K4TeO5 [I4] was studied in HSE, where its calculated bandgap energy equals 3.48 eV.

LaFe2AsN [Cmcm] was studied in r²SCAN, where its formation energy from the elements equals -0.80 eV atom⁻¹.

Co2CuSnGe [Pmma] was studied in r²SCAN+rVV10, where its Wulff shape elongation equals 1.04, its particle flatness (Wulff model) equals 1.103, its surface energy weighted by Wulff facet area fractions equals 1.64 J m⁻² and its energy of formation of a 5 nm nanocrystal equals 0.157 eV atom⁻¹.

Ba2Zr3VF20 [P1] was studied in r²SCAN (remark: the magnetic order is undecided), where its magnetization M equals 0.04 Bohr magnetons per atom.

the La3Pd4 (11-20) surface [R-3] was studied in r²SCAN, where its electron work function equals 3.29 eV.

the Pd2AgH2 (103) surface [I4/mmm] was studied in r²SCAN (remark: on (103), nearest to Pd), where its r2SCAN activation energy for H2 dissociation from the gas phase equals 0.356 eV, its r2SCAN dissociative adsorption energy of H2 (adjacent fragments) equals 0.34 eV and its E_TS for H2 dissociation in r2SCAN equals 0.36 eV.

Fe6Ge5 [C2/m] was studied in r²SCAN, where its formation energy from the elements equals 0.05 eV atom⁻¹.

The (130) surface of Nb5S4 [I4/m] was studied in r²SCAN+rVV10, where its electron work function equals 3.84 eV.